* Cd5STe4 in I-4: r²SCAN (remark: without LO-TO splitting) ω_max(Γ) 252 cm⁻¹
* ClNSr2 in R-3m: LAK (remark: doubtful: it includes the strain energy of another functional's geometry) formation enthalpy -1.68 eV atom⁻¹